Computed values

Cs3KZn2Cl8 in P-3m1, #164 by r2SCAN+rVV10 => electric field gradient (EFG) Vzz at potassium nuclei -1.30 ×10²¹ V/m², asymmetry parameter η of the K EFG tensor 0.00, absolute value of the nuclear quadrupole coupling constant of potassium 1.90 MHz, K NQR frequency ν_NQR (highest line) 0.949 MHz, electric field gradient (EFG) Vzz at zinc nuclei -3.61 ×10²¹ V/m², asymmetry parameter η of the Zn EFG tensor 0.00
YbAuAl in Pnma, #62 by DFT (r2SCAN) => electric field gradient (EFG) Vzz at aluminum nuclei 1.23 ×10²¹ V/m², asymmetry parameter η of the Al EFG tensor 0.61, absolute value of the nuclear quadrupole coupling constant of aluminum 4.34 MHz, Al NQR frequency ν_NQR (highest line) 1.23 MHz
LiTlZrCl6 in P-31c, #163 by r2SCAN+rVV10 => electric field gradient (EFG) Vzz at zirconium nuclei -0.73 ×10²¹ V/m², asymmetry parameter η of the Zr EFG tensor 0.00, absolute value of the nuclear quadrupole coupling constant of zirconium 3.12 MHz, Zr NQR frequency ν_NQR (highest line) 0.936 MHz, electric field gradient (EFG) Vzz at chlorine nuclei 5.68 ×10²¹ V/m², asymmetry parameter η of the Cl EFG tensor 0.30
Sc4Ni2RuIn in R-3m by DFT (r2SCAN) => electric field gradient (EFG) Vzz at nickel nuclei -0.63 ×10²¹ V/m², asymmetry parameter η of the Ni EFG tensor 0.00, absolute value of the nuclear quadrupole coupling constant of nickel 2.47 MHz, Ni NQR frequency ν_NQR (highest line) 1.23 MHz, electric field gradient (EFG) Vzz at ruthenium nuclei 4.40 ×10²¹ V/m², asymmetry parameter η of the Ru EFG tensor 0.00